Formula, Space group, Theory, Density of states within about 0.4 eV of the Fermi level [states/eV per atom]
YPtNiIn, "P6_3mc, hexagonal", r²SCAN, 0.580